We ran r2SCAN on Cd3Mg2S5 [R3m, rhombohedral] (pressure: 1 GPa) and found that its cell length a is 4.075 angstrom, its lattice constant c is 49.87 angstrom, its density is 3.795 g/cm^3, its nearest-neighbor distance averaged over all atoms is 2.474 angstrom, its minimum first-shell coordination distance d_min of Cd is 2.518 angstrom and its maximum first-shell Cd–neighbour separation r_max is 2.534 angstrom.
We ran SCAN on Pt2Ni2W [C2/m, monoclinic] (remark: doubtful: it includes the strain energy of another functional's geometry) and found that its energy relative to the composition-weighted average of WNi4 and WPt4 in their I4/m forms is -87.85 meV atom⁻¹.
We ran r2SCAN+D3(BJ) on VLa2CaO6 [R-3, rhombohedral] and found that its atomic volume is 13.1 Å³/atom.
When Fr2K6Te3Se [Fmm2] is calculated with PET-MAD-S 1.6 (machine-learned potential), the atomic volume is 47.6 Å³/atom.
When CsKLi2ZrSe4 [P2] is calculated with PBEsol, the direction-averaged hole mass mh (harmonic mean) is 0.945 mₑ, the polycrystalline shear modulus in the Voigt-Reuss-Hill approximation is 8.10 GPa, the Young's modulus (Voigt–Reuss–Hill average) is 20.71 GPa, the highest Gamma-point phonon wavenumber of the calculated cell is 410.3 1/cm, the energy relative to the composition-weighted average of Cs2Li2ZrSe4 and K2Li2ZrSe4 in their C222 forms is 2.892 meV atom⁻¹ and the Poisson's ratio (Voigt–Reuss–Hill average) is 0.279.
When hexagonal tungsten mononitride [P-6m2, hexagonal] is calculated with vdW-DF3-opt2, the near-Fermi-level density of states (DOS, window half-width ≈ 0.4 eV) is 0.532 states/eV per atom.
As measured, unstrained SiO2 (quartz, P3121) has a refractive index of 1.544 (at 589 nm, birefringent). When silica (SiO2) [P6322, hexagonal] (under +2.25% shear between [11-20] and [1-100]) is calculated with r2SCAN+D4, the lowest Γ-point phonon frequency excluding acoustic modes (imaginary reported as negative) is -25.21 1/cm and the long-wavelength refractive index n∞ averaged over polarisation directions is 1.451.
We ran DD-r2SCANH+SOC on ScGe2TaO8 [I-4m2] and found that its calculated E_gap is 6.46 eV.
We ran r2SCAN on CoYC2 [Amm2, orthorhombic] and found that its atomic volume is 11.9 Å³/atom.
We ran HSE06 on Pt2Ni4AlGe5 [I4/mmm] and found that its heat of formation is -0.21 eV atom⁻¹.
We ran TASK on B7N5P2 [I-4m2, tetragonal] (pressure: 10 GPa) and found that its calculated E_gap is 0.82 eV.
We ran PBEsol on TlKS [P3m1, trigonal] (lattice parameters set to RbTlS values) and found that its calculated E_gap is 1.46 eV.